{"formula": "clean (0001)-oriented α-Al2O3 surface", "case": "surface O atom (bonded to H and 3 Al; donating an H bond to O; 0.1 Å below the adsorbate-free surface's top heavy atom) beside reacted EtCOOH (split into C3H5O2 (on Al) and H (on O)), coverage 0.73 × 10¹⁴ cm⁻²", "xc": "HSE06 ΔSCF on r²SCAN+rVV10 geometries", "remark": "other products may be lower", "O 1s XPS binding energy referred to the vacuum level of the surface before adsorption and calibrated to a single measured peak [eV]": 537.18, "ΔE_B(O 1s) relative to the substrate line [eV]": 1.95}
{"formula": "amorphous SiO2 with 4.1 Si-CH3 per nm²", "case": "O atom (in C11H20O2; bonded to H and C; donating an H bond to O) of reacted 2,2,6,6-tetramethyl-3,5-heptanedione (enol) (turned into C12H23O2 (with CH3 from the slab, on Si)), coverage 0.34 per nm²", "xc": "PBEsol ΔSCF on r²SCAN+rVV10 geometries", "remark": "its lab check passed, but had no case like this; one small patch, and a learned potential made the glass; other products may be lower", "O 1s XPS binding energy referred to the vacuum level of the surface before adsorption and calibrated to a single measured peak [eV]": 537.31, "ΔE_B(O 1s) relative to the substrate line [eV]": 0.00}
{"formula": "p(2×1)-O/Mo(110) (0.5 ML, threefold hollow)", "case": "O atom (bonded to C, and to 2 Mo of the surface) of intact adsorbed RuCpEt(CO)2, coverage 0.89 × 10¹⁴ cm⁻²", "xc": "r²SCAN ΔSCF on r²SCAN+rVV10 geometries", "remark": "its lab check passed, but had no case like this", "oxygen 1s electron binding energy below the Fermi level after calibration against a single experimental peak [eV]": 531.66}
{"formula": "bare amorphous InGaZnO4", "case": "surface O atom (bonded to 3 Zn, and to Al of the adsorbate; 1.6 Å below the adsorbate-free surface's top heavy atom) beside reacted AlEt3 (split into C4H10Al (on O) and C2H5 (on Ga)), coverage 0.86 per nm²", "xc": "HSE06 ΔSCF on r²SCAN+rVV10 geometries", "remark": "its lab check passed, but had no case like this; one small patch, and a learned potential made the glass; other products may be lower", "O 1s XPS binding energy referred to the vacuum level of the surface before adsorption and calibrated to a single measured peak [eV]": 536.80, "ΔE_B(O 1s) relative to the substrate line [eV]": 0.75}
{"formula": "a-HfO2 with F coverage of 6.7 nm⁻²", "xc": "r²SCAN ΔSCF on r²SCAN+rVV10 geometries", "remark": "its lab check passed, but had no case like this; one small patch, and a learned potential made the glass; the surface is metastable, as it has a lower form", "O 1s binding energy (interior line, about 7 Å deep, referenced to the vacuum level, calibrated to one measured line) [eV]": 535.63}
{"formula": "bare Ru(0001) surface", "case": "O atom (bonded to O, and to Ru of the surface) of intact adsorbed O2, coverage 0.99 × 10¹⁴ cm⁻²", "xc": "r²SCAN ΔSCF on r²SCAN+rVV10 geometries", "remark": "at best metastable, as a reacted form is lower", "oxygen 1s electron binding energy below the Fermi level after calibration against a single experimental peak [eV]": 530.28}
{"formula": "Si(100)-(2×1), with one OH and one H on each dimer, and every OH on the same side of the row", "case": "O atom (in CH2O2; bonded to C, and to Si of the surface) of reacted HCOOH (inserted into a surface Si-Si bond), coverage 0.85 per nm²", "xc": "HSE06 ΔSCF on r²SCAN+rVV10 geometries", "remark": "other products may be lower", "O 1s XPS binding energy referred to the vacuum level of the surface before adsorption and calibrated to a single measured peak [eV]": 536.23}
{"formula": "bare Co(0001) surface", "case": "O atom (bonded to C; one of 3 alike) of intact adsorbed Mo(CO)6, coverage 1.19 × 10¹⁴ cm⁻²", "xc": "RPBE ΔSCF on r²SCAN+rVV10 geometries", "remark": "its lab check passed, but had no case like this; at best metastable, as a reacted form is lower; a charge-transfer final state, so the main line may lie higher", "oxygen 1s electron binding energy below the Fermi level after calibration against a single experimental peak [eV]": 532.36}
{"formula": "Ir(111) with a quarter monolayer of O adsorbed at fcc hollows in a (2×2) pattern", "case": "O atom (bonded to 3 Ir of the surface) of reacted O3 (split into O2 (on Ir) and O (on Ir)), coverage 0.98 × 10¹⁴ cm⁻²", "xc": "RPBE ΔSCF on r²SCAN+rVV10 geometries", "remark": "other products may be lower", "oxygen 1s electron binding energy below the Fermi level after calibration against a single experimental peak [eV]": 530.23}